gaseous Co(acac)(CO)⁻, doublet, anion of: (acetylacetonato)(carbonyl)cobalt
functional: ωB97X-D3(BJ)
Hirshfeld charge on the Co atom: -0.06 e
Hirshfeld charge on the acetylacetonato ligand: -0.51 e
Hirshfeld charge on the carbonyl ligand: -0.43 e
Hirshfeld spin population on the Co atom: 1.39
Hirshfeld spin population on the acetylacetonato ligand: 0.02
Hirshfeld spin population on the carbonyl ligand: -0.41

zinc-blende-type GaN alloyed with Ca and Nb at cation fractions of 16.7% and 8.33%, respectively, unstressed, disorder represented by a single Ga36Ca8Nb4N48 quasirandom cell
functional: LDA
remark: the same calculation in HSE06 missed its lab check
computed band gap (counting any defect levels): 0.69 eV

nitrogen incorporated in place of oxygen in an amorphous Ga-Zn-O network (Ga-to-Zn ratio of 2 to 1), mean over sites, Fermi level at the conduction band minimum, against ½N2 and ½O2
functional: DD-PBE0
remark: a learned potential made the glass; not checked against measurements, and a related check on crystals missed; a single hole may be bound too weakly
formation energy (charge 0): 4.62 eV

zinc-blende GaAs (F-43m), Se on As's site next to a vacancy of As, net spin 1 μB at charge +1 and 0 μB at charge 0
functional: DD-r2SCAN
remark: one charge is never the lowest (negative U); one vibration describes it poorly; such values missed their lab check
effective phonon energy (charge +1, along the +1/0 configuration coordinate): 9 meV
Huang Rhys factor (charge 0, from the geometry of charge +1): 34
effective phonon energy (charge 0, along the +1/0 configuration coordinate): 10 meV
emission width at 0 K (electron capture at charge +1): 0.06 eV

hydroxylated (-111)-oriented monoclinic HfO2 surface with 2.3 × 10¹⁴ terminal and 2.3 × 10¹⁴ bridging OH per cm², band of the antisymmetric deformation of CH3 bonded to C (mixed with the scissor of CH2 bonded to two C; 2 modes per cell) at the reacting site after the step O-H* + Si(nPr)Cl3 → O-Si(nPr)Cl2* + HCl, in-plane cell area of 1.3 nm²
functional: rev-vdW-DF2
remark: not checked against measurements; the product may have lower forms
infrared intensity (per cell, field normal to the surface): 0.7 km/mol

clean wurtzite ZnO(10-10), ordered monolayer of the carboxylic acid C7H5F9O2 (R-COOH → RCOO* + H*, R = 1H,1H,2H,2H-perfluorohexyl, H* on a surface anion), 2.98 molecules/nm², 1 per cell
functional: rev-vdW-DF2
remark: not checked against measurements
reaction energy per molecule (from the uncoated surface and the gas, negative if favourable): -2.81 eV
reaction energy per area (from the uncoated surface and the gas, negative if favourable): -8.4 eV/nm²

wurtzite GaN (P63mc), Al on Ga's site next to Ca on Ga's site, charge 0, spin 1/2, about C1 symmetry, nucleus: Ga with 4 N at 1.92 to 1.96 Å, 1.96 Å from the atom with the most spin
functional: r2SCAN on HSE06 geometries
remark: the isotropic part lacks core polarization; in a test radical the isotropic part was over 25% off the all-electron value
isotropic ⁶⁹Ga hyperfine coupling a: -91.6 MHz
axial ⁶⁹Ga hyperfine coupling b (A∥ = a + 2b): 2.20 MHz

a-InGaZnO (In:Ga:Zn = 2:1:3), Zn atom (bonded to 4 O at 1.94 to 2.05 Å), pristine, quenched model 5
functional: HSE06 on r2SCAN geometries
remark: such values missed their lab check; a learned potential made the glass
quadrupole coupling C_Q of ⁶⁷Zn: -14.3 MHz

post-reactive complex for InF3 + Ga(CH3)3 → In(CH3)F2 + Ga(CH3)2F (ligand exchange, gas phase), calculated as a singlet
functional: PW6B95-D3(BJ)//ωB97X-D3(BJ)
remark: not checked against measurements
enthalpy at 298 K relative to the separated reactants: -277.9 kJ/mol

reconstructed OH-terminated amorphous SiO2 after addition of HF at 4.1 per nm², recoil ejection of SiF2(OH) from the surface, 15.33 eV center-of-mass recoil of SiF2(OH) along the outward normal, with its Si atom 2.76 Å below the highest atom and 1 Si-O bond to the substrate, cell area 1.45 nm², T = 0 K, one trajectory
functional: r2SCAN molecular dynamics
remark: a learned potential made the glass
kinetic energy of the SiF2(OH) along the normal (at 8.8 fs): 13.29 eV
kinetic energy of the SiF2(OH) along the normal (at 19.3 fs): 10.03 eV
kinetic energy of the SiF2(OH) along the normal (at 29.8 fs): 7.46 eV
kinetic energy of the SiF2(OH) along the normal (at 43.3 fs): 4.85 eV
kinetic energy of the SiF2(OH) along the normal (at 59.8 fs): 2.62 eV
kinetic energy of the SiF2(OH) along the normal (at 85.3 fs): 0.98 eV

silicon vacancy on the (110)-oriented surface of C11b-structured WSi2 terminated by both Si and W atoms, non-reconstructed surface
functional: PBEsol
remark: the same calculation in r2SCAN missed its lab check on pure metals' adatoms; this ideal face wouldn't be stable in equilibrium
migration barrier (along [-110]): 0.69 eV
migration barrier (across [-110]): 0.69 eV

Mn impurity at the coincidence interface of (111)-oriented Rh and (0001)-oriented Ti, solute on the most open Rh site, 1.00 nm² per solute atom, 16:13 surface-cell match, 13.9° rotation, Ti strain 1.6% and 1.6%
functional: r²SCAN
remark: not checked against measurements; an idealized interface, with no sites tried inside the Ti
segregation energy from a substitutional site in bulk Rh (negative if bound): 0.79 eV

TaN (P-6m2), Fe on N's site
functional: optB86b-vdW on r2SCAN geometries
remark: not checked against measurements; may not be converged with the cell's size
solution energy (against bulk Fe and N2): 8.94 eV

amorphous Al2La, melt-quenched
functional: r2SCAN on PBEsol geometries
remark: a learned potential made the glass
density of states at the Fermi level: 0.58 states/(eV atom)
energy above the Fd-3m crystal: 0.229 eV/atom

adsorbed CH3C(CH2)NCHCHNC(CH3)CH3 on Al-terminated NiAl(100)
functional: r2SCAN+rVV10//rev-vdW-DF2
remark: the same calculation in rev-vdW-DF2 missed its lab check
formation energy (against CH4(g), NH3(g) and H2(g)): 5.82 eV

gas-phase ligand exchange Ti(CH3)CpCl2 + Al(CH3)3 → Ti(CH3)2CpCl + Al(CH3)2Cl
functional: PW6B95-D3(BJ)//ωB97X-D3(BJ)
remark: not checked against measurements
transition-state enthalpy at 298 K (relative to the separated reactants, singlet path, step 2 of 2): -6.1 kJ/mol

Al3InP4 (P-43m), Ti atom occupying an Al lattice site, ordered structure, atoms exchanged with the bulk elements
functional: HSE06
remark: a hybrid suits this metal reservoir poorly; not checked against measurements
formation energy with Fermi level in mid gap: 0.45 eV
most stable charge with Fermi level in mid gap: 0.00 e
formation energy with Fermi level at valence band top (charge +1): -0.36 eV
formation energy with Fermi level at valence band top (charge 0): 0.45 eV
formation energy with Fermi level at valence band top (charge -1): 2.43 eV

gas-phase ligand exchange MoO2(acac)2 + BH3 → MoH(O)2(acac) + BH2OC(CH3)(CHC(CH3)(O)), acac: acetylacetonate
functional: r2SCAN-D4//ωB97X-D3(BJ)
remark: not checked against measurements
transition-state enthalpy at 298 K (relative to the separated reactants, singlet path, step 2 of 2): 3.1 kJ/mol

ScAl3 (Pm-3m), random substitution of aluminum by magnesium, 5.8 defects per 100 lattice sites, i.e. 8% of the Al sublattice
functional: LDA on PBEsol geometries
density of states at the Fermi level: 0.33 states/(eV atom)

antipolar orthorhombic (Pbca) HfO2 with Al on 3.12% of the cation sites and P on 3.12% of the cation sites, stress-free, one quasi-random Hf30AlPO64 cell
functional: PBEsol
remark: not checked against measurements; a more distorted form of the stress-free polar phase is lower
energy relative to the polar Pca21 phase: -3.1 meV per formula unit

2H-AlN, Au atom occupying an Al lattice site, charge -2, atom: Al with 4 N at 1.81 to 1.91 Å, 3.1 Å from the defect
functional: PBEsol ΔSCF on r2SCAN geometries
remark: such values missed their lab check, which had only other elements
core-level Al 2p binding-energy shift (relative to the perfect crystal): -1.15 eV

Al3Nb (I4/mmm), vacancy-mediated migration of Co, at an Al lattice site with a paired Al vacancy, rich limits bounded by the pure elements or by spontaneously forming vacancies, no competing compounds included
functional: PBEsol on r2SCAN geometries
remark: the same calculation in r2SCAN missed its lab check; diffusion in real samples may be far faster
activation energy of diffusion with equilibrium vacancies (Nb-rich): 3.16 eV
activation energy of diffusion with equilibrium vacancies (Al-rich): 3.73 eV

a-InGaZnO (In:Ga:Zn = 5:1:3), In atom (neighbours O at 2.11, 2.12, 2.13, 2.14 and 2.21 Å; nearest metal In at 3.09 Å; 5.58 Å from the defect) at an O vacancy holding one H (charge 0; as H on metal; the missing O was bonded to 1 Ga and 2 Zn; nearest metals Zn at 1.6 Å, Zn at 2.0 Å, Ga at 2.3 Å, In at 3.1 Å and Ga at 3.4 Å)
functional: LAK on r2SCAN geometries
remark: not checked against measurements; a learned potential made the glass; it may ionize in a larger cell; the isotropic part lacks core polarization; this form is never the stable one in HSE06
isotropic ¹¹⁵In hyperfine coupling: 263 MHz
principal ¹¹⁵In hyperfine value (smallest in size): 237 MHz
principal ¹¹⁵In hyperfine value (middle in size): 240 MHz
principal ¹¹⁵In hyperfine value (largest in size): 313 MHz

Al2Sc (Fd-3m), free-standing 1.16 nm thick (110) film, 9 atomic layers, both faces Al-terminated, 300 K, current along [001]
functional: r²SCAN
remark: not checked against measurements
ballistic conductance per width (Fermi level shifted by -0.2 eV): 8.84 G₀/nm
ballistic conductance per width (Fermi level shifted by -0.1 eV): 7.48 G₀/nm
ballistic conductance per width (Fermi level shifted by +0.1 eV): 4.91 G₀/nm
ballistic conductance per width (Fermi level shifted by +0.2 eV): 6.00 G₀/nm